Calculated properties

Formula	Symmetry	System	Theory	Remark	Result
indium gallium zinc oxide	R3m	Li substituting for In, ordered model, q = -2, n$_{def}$ = 1×10²⁰ cm⁻³, without phonon-carrier scattering	HSE06 (partly with r2SCAN force constants) + T-matrix and Boltzmann transport	the same calculation in r2SCAN missed its lab check on dopants that give free carriers; the defect's scattering is probably a little low; the real, disordered material conducts heat much less well; rough, as an atom is too loosely held to be harmonic	mean phonon-defect scattering rate from the force-constant change alone (0.5 THz) 0.062 ns⁻¹; mean phonon-defect scattering rate from the force-constant change alone (1 THz) 55 ns⁻¹
gaseous AlH2(NHtBu)	-	name: (tert-butylamido)dihydridoaluminium	G0W0@ωB97X-D3(BJ)//ωB97X-D3(BJ)	not checked against measurements	binding energy of occupied level 14 (counted from the highest, with levels of like energy grouped) 22.4 eV; binding energy of occupied level 15 (counted from the highest, with levels of like energy grouped) 24.1 eV; binding energy of occupied level 16 (counted from the highest, with levels of like energy grouped) 27.3 eV
the aqueous cleavage of the Hf-O bond of HfF3-OHf(OH)3 (a cluster model of HfO2) by H2O2 (keeping its O-O bond)	-	3 further explicit waters, etchant at 1 mol/L, a path on which the metal first binds the new group	PBE0-D3(BJ)/SMD//B3LYP-D4	this method missed its lab check; includes the metal's uptake of water; the metal may hold too few waters; forms with a further bridge, which can be much lower, were left out	Gibbs energy of the fourth transition state relative to the separated reactants (Hf-O breaks, 25 °C) -56.9 kJ/mol; Gibbs energy of the product complex relative to the separated reactants (25 °C) -85.9 kJ/mol
polar orthorhombic hafnia	Pca2$_{1}$	C substituting for Hf	r2SCAN meta-GGA	this charge state isn't settled	distance from the C atom to its nearest neighbour, O (charge +4) 1.25 Å; displacement of the C atom from the lattice site (charge +4) 1.15 Å
interstitial oxygen close to the interface between Al$_{2}$SiO$_{5}$ and GaN(0001)	-	1.3 Å into the GaN from interface 2, the N face, (000-1), of GaN against Al2SiO5, bonded to 4 Ga at charge +2, bonded to 3 Ga at charge -2, Fermi level at the VBM of GaN, against O2 molecules	HSE06 hybrid DFT	one site in one model; includes a wider rearrangement of the stack; not checked against measurements	formation energy (charge -1) 3.55 eV; formation energy (charge -2) 5.95 eV
AlN	P63mc	Be on Al's site at the threading edge (a-type) dislocation, Burgers vector 1/3⟨11-20⟩, line along [0001], glide plane (1-100), core structure: 4 ring, one defect per 10.0 Å of line	r2SCAN meta-GGA	this method missed its lab check in Si; the clean core has a lower form, which was corrected for	binding energy to the dislocation (positive if they attract, charge -1) 1.78 eV; binding energy to the dislocation (positive if they attract, charge 0) 2.34 eV
isolated chlorine atom on freestanding graphene with a one-ring, six-atom nanopore whose 6 rim carbons are replaced by nitrogen	-	-	RPBE-D3(0) on r2SCAN+rVV10 geometries	barely checked against measurements	energy relative to an adatom on the pristine sheet (at its deepest site) 0.43 eV
entrance-channel complex of the gas-phase MoO$_{2}$(CH$_{3}$)Br + Al(CH$_{3}$)$_{3}$ → MoO$_{2}$(CH$_{3}$)$_{2}$ + Al(CH$_{3}$)$_{2}$Br exchange reaction	-	spin singlet	ωB97X-D3(BJ)	-	entropy at 298 K and 1 bar relative to the separated reactants -196.0 J/(mol K); O-Al distance (additional bond between the two reactants) 1.80 Å; O-Al Mayer bond order (additional bond between the two reactants) 0.76; total Hirshfeld charge on the first reactant's atoms -0.14 e
Ir(111) clean surface	-	reaction F* + SiMe3* → SiMe3F (ligand's removal by a reducing agent's fragment; following SiMe3F → SiMe3* + F*; the grafted Si is bonded to one Ir of the surface), 1.02 nm² surface cell	transition-state theory on r2SCAN+rVV10	not checked against measurements	log10 of the rate constant of crossing the barrier in s⁻¹ (100 °C) 5.4; log10 of the rate constant of crossing the barrier in s⁻¹ (200 °C) 7.0; log10 of the rate constant of crossing the barrier in s⁻¹ (300 °C) 8.0; log10 of the rate constant of crossing the barrier in s⁻¹ (400 °C) 8.7
rhombohedral LAO	R-3c	B substituting for O, chemical potentials referenced to the elemental phases	rev-vdW-DF2 with HSE06 band edges	an unsure finite-size correction; not checked against measurements	formation energy with Fermi level in mid gap 7.49 eV; most stable charge with Fermi level in mid gap 5 e
NbOI$_{2}$-type TaOBrI monolayer with Br-bridged metal dimers (Br and I alternating on the bridges)	-	polar initial guess, then relaxed	r2SCAN meta-GGA	not checked against measurements; it has no polar well	valence band maximum relative to the vacuum above -5.547 eV; conduction band minimum relative to the vacuum above -4.412 eV
oxalic acid cleavage of the Ta-O bond in TaO(OH)$_{2}$-OTaO(OH)$_{2}$, a cluster model of Ta$_{2}$O$_{5}$, in aqueous solution	-	1 M etchant, 3 more waters treated explicitly, bond from the metal to the incoming group forms first	ωB97M-V/SMD//B3LYP-D4	this method missed its lab check; the change with temperature is unreliable; the metal has fewer neighbors than in many solids, so may react far more easily than its film; the metal may hold too few waters; ωB97M-V's barriers on metals are below measured ones; forms with a further bridge, which can be much lower, were left out	Gibbs energy barrier at 80 °C (largest rise from the reactants or any minimum reached first) 62.2 kJ/mol; log10 of the Eyring rate per bond in s⁻¹ (80 °C, 1 mol/L of etchant) 3.7
TiN/Al$_{0.67}$Sc$_{0.33}$N/TiN stack in short circuit ((0001)-oriented wurtzite film, Ti-terminated (111) electrodes)	-	8 cation planes thick, ordered alloy with zigzag chains of the rarer cation, rock-salt TiN strained to fit the film, abrupt single-domain model, with Sc in place of all the outermost cations at its top interface, polarized toward the top interface	r2SCAN+rVV10	the same calculation in HSE06 missed its lab check; the electrode is strained by up to 5.6%	electron barrier (interface that the polarization points away from) 0.57 eV; electron barrier (interface that the polarization points toward) 1.47 eV; hole barrier (interface that the polarization points away from) 2.74 eV; hole barrier (interface that the polarization points toward) 1.84 eV
tetragonal P42/nmc ZrO$_{2}$ with La substituting 6.25% of the cation sites and F substituting 3.12% of the anion sites	-	relaxed lattice parameters and positions (zero stress), one Zr$_{30}$La$_{2}$O$_{62}$F$_{2}$ SQS, no configurational averaging	r2SCAN meta-GGA	the same calculation in r2SCAN+rVV10 missed its lab check	energy relative to the polar Pca21 phase 21.4 meV per formula unit
cubic yttria	-	vanadium substituting for Y, yttrium site having 6 oxygen neighbours, mean distance 2.28 Å, excess of spin-up over spin-down worth 1 μB at charge +1 and 2 μB at charge 0	HSE06 hybrid DFT	-	transition level above valence band (+1/0) 2.58 eV; transition level below conduction band (+1/0) 3.08 eV
reaction Ti(N(CH3)2)Cl* → TiCl* + N(CH3)2* on Si/Ti-terminated Ti5Si3(0001)	-	-	RPBE//rev-vdW-DF2	this method puts whole depositions too far uphill; the program warned about an electronic state	reaction energy (each species adsorbed separately) 0.17 eV
NbN	P-6m2	Os migration by the vacancy mechanism, on Nb's site, paired with a vacancy of Nb	optB86b-vdW on r2SCAN geometries	the same calculation in r2SCAN missed its lab check	activation energy of diffusion at a fixed vacancy concentration 2.25 eV
alpha-quartz SiO2	P3221	B on Si's site next to Hf on Si's site, charge 0, spin 1/2, about C1 symmetry, nucleus: Si with 4 O at 1.60 to 1.61 Å, 4.26 Å from the atom with the most spin	HSE06 hybrid DFT	-	net spin on the atom (in its Voronoi cell) 0.001 electrons
4H-SiC	P63mc	Ga on Si's site next to Mg on Si's site, 4H polytype, charge -1, spin 1, on the hexagonal site of Si and the quasi-cubic site of Si, about C1 symmetry, nucleus: Si with 4 C at 1.81 to 1.89 Å, 1.81 Å from the atom with the most spin	DD-PBE0 on HSE06 geometries	the ground state is unsure; the isotropic part lacks core polarization	isotropic ²⁹Si hyperfine coupling a 14.7 MHz; axial ²⁹Si hyperfine coupling b (A∥ = a + 2b) -0.43 MHz
first intermediate in the aqueous cleavage of the Si-N bond of Si(NH2)3-N(SiH3)2 (a cluster model of silicon nitride) by H2O2 (keeping its O-O bond)	-	3 further explicit waters, etchant at 1 mol/L, associative path; at this point: adduct	B3LYP-D4/C-PCM	-	Si-N distance (bond to the leaving group) 1.775 Å; Si-O distance (new bond) 1.794 Å; angle between the new bond and the bond to the leaving group 89 degrees
near-interface oxygen vacancy in a-La$_{2}$O$_{3}$/a-HfO$_{2}$	-	a-La$_{2}$O$_{3}$ side, 2.3 Å from interface 1, site with 4 La nearest neighbors	HISS	one site in one model; includes a wider rearrangement of the stack; a lower structure may be missing; the same calculation in HSE06 missed its lab check	transition level above valence band of amorphous La2O3 (+2/0) 4.33 eV
Si(100)-(2×1), with one F on each dimer atom	-	surface Si atom (bonded to 3 Si, and to C of the adsorbate; 1.4 Å below the adsorbate-free surface's top heavy atom) beside reacted AlEt3 (split into C4H10AlF (with F from the slab, on F) and C2H5 (on Si)), coverage 0.85 per nm²	PBEsol ΔSCF on r2SCAN+rVV10 geometries	its lab check passed, but had no case like this; other products may be lower	core-level Si 2p3/2 binding energy (from the vacuum level of the adsorbate-free surface, calibrated to one measured line) 105.68 eV; core-level Si 2p3/2 binding-energy shift (relative to the substrate's own line) 0.05 eV
AlOs	Pm-3m	atomic site-swapping disorder, LRO parameter η = 0.75 (η = 1 perfectly ordered, η = 0 random), spins initialized parallel	DFT (PBEsol)	relaxed without spin	shortest distance from Al to the nearest Al 2.53 Å; shortest distance from Al to the nearest Os 2.46 Å; shortest distance from Os to the nearest Os 2.49 Å
Ga-Zn-O in the amorphous phase (Ga:Zn at. ratio 2:1)	-	H atom (neighbours Ga at 1.62 Å (which has 3 O), Zn at 1.88 Å (3 O); nearest O at 2.55 and 2.72 Å) at an O vacancy holding one H (charge 0; as H on metal; the missing O was bonded to 2 Ga and 1 Zn; nearest metals Ga at 1.7 Å, Ga at 1.9 Å, Zn at 2.0 Å, Zn at 3.1 Å and Ga at 3.3 Å)	LAK on r2SCAN geometries	a learned potential made the glass; it may ionize in a larger cell; this form is never the stable one in HSE06	net s spin on the atom (in its PAW sphere) 0.024 electrons
amorphous Ni$_{55}$W$_{45}$ with one W atom replaced by Au	-	averaged over sites	RPBE on r2SCAN geometries	the same calculation in r2SCAN missed its lab check; a learned potential made the glass; only 1 site gave a value; sites were chosen for an easy hop of the host's atom	activation energy of the vacancy hop relative to W's own (barrier difference less binding) -0.94 eV
anatase cell of 16 TiO$_{2}$ units with lutetium replacing 1 of the titanium atoms and 1 H in the interstices	-	lowest-energy configuration found, zero stress, space group Pm	HSE06 on r2SCAN+rVV10 geometries	not checked against measurements; 4f levels left out	calculated band gap 3.7 eV
the aqueous half-reaction [VOF4(H2O)]⁻ + H⁺ + e⁻ ⇌ [VF4(OH)(H2O)]⁻	-	-	r2SCAN-D4/SMD//B3LYP-D4 with 12 explicit outer waters	the method's mean absolute error on like measurements is 0.30 V	standard reduction potential vs SHE 0.26 V
aluminum antimonide	F-43m	primary knock-on aluminum atom, PKA bonded to 4 Sb, 144-atom supercell, 0 K, recoil along [1 1 0.17], 28° from the direction to a bonded neighbor, impact parameter 0.5 Å relative to the Al atom 4.3 Å ahead	r2SCAN molecular dynamics	not checked against measurements; from the kinematics of one head-on collision with a free atom	minimum H ion energy to give the threshold recoil (for any lasting damage) 108 eV; minimum He ion energy to give the threshold recoil (for any lasting damage) 33.3 eV; minimum B ion energy to give the threshold recoil (for any lasting damage) 18.4 eV; minimum F ion energy to give the threshold recoil (for any lasting damage) 15.5 eV; minimum Ar ion energy to give the threshold recoil (for any lasting damage) 15.6 eV; minimum As ion energy to give the threshold recoil (for any lasting damage) 19.3 eV
amorphous Al2O3 with 7.2 OH per nm²	-	band of the O-H stretch of hydrogen-bonded OH bonded to two Al (the lower in wavenumber of 2 such; one mode per cell) at the reacting site after the step O-H* + HfCl4 → O-HfCl3* + HCl, 1.1 nm² cell	DFT (PBEsol)	not checked against measurements; one small patch, and a learned potential made the glass; other bonds also changed, which the equation doesn't show; the product may have lower forms	infrared intensity (per cell, field normal to the surface) 0.1 km/mol
gas-phase oxygen transfer Rh(hfac)(CO) + N2O → RhO(hfac)(CO) + N2	-	hfac: hexafluoroacetylacetonate	PW6B95-D3(BJ)//ωB97X-D3(BJ)	the same calculation in ωB97M-V missed its lab check on activation energies; a far lower saddle may exist	activation enthalpy at 298 K (from separated reactants, singlet path) 61.3 kJ/mol
Ge(111) covered by 1 ML H (one per top Ge atom)	-	etch step (*Ge)GeCl3 + Cl(g) → *Ge• + GeCl4(g) (Cl• breaking the last Ge-Ge back bond; once the site has reacted with 2 HCl), 1.25 nm² surface cell	HSE06-D3(BJ)//r2SCAN+rVV10	not checked against measurements; its electronic state is in doubt; without the halogen atom's spin-orbit coupling	reaction energy (from the separated reactants to the separated products) -1.65 eV; reaction energy (from the separated reactants to the adsorbed products, before desorption) -2.18 eV
amorphous Ta2O5 with 4.7 OH per nm²	-	N atom (in C7H12HfNO; bonded to 2 C and Hf; accepting an H bond from O) of the adsorbed product of the step O-Hf(C5H5)(NMe2)2* + H2O → O-Hf(C5H5)(NMe2)(OH)* + HNMe2 (earlier: HfCp(NMe2)3 binds at O-H and loses NMe2 as HNMe2), coverage 0.79 per nm²	HSE06 ΔSCF on r2SCAN+rVV10 geometries	not checked against measurements; one small patch, and a learned potential made the glass; the surface is metastable, as it has a lower form; the product may have lower forms	core-level N 1s binding-energy shift (relative to N bonded to 2 C and Hf in gaseous HfCp(NMe2)3, a mean over 3 such atoms) 0.00 eV